Calculated properties

dilithium hexafluorozirconate in P-31m, trigonal / r2SCAN meta-GGA (remark: doubtful) / CBM effective mass: 4.61 m_e